Computed values

LDA run on ordered Ga0.5Al0.5N (space group P4/mmm), (110) surface, 6.2 Å thin film finished: ionization potential (IP) = 4.6 eV